First-principles data

crystal, case, method, remark, work function [eV]
TaHf2Se6, "V(Se)^{0} (next to 3 Hf) in a sheet, 27 atoms per supercell", r²SCAN+SOC, doubtful, 5.0
ZrCr2S4, "thin film exposing the (001) face, film thickness ~11 Å, plane indexed on the ordered lattice, Se replacing the outermost S atoms", DFT (PBEsol), -, 4.7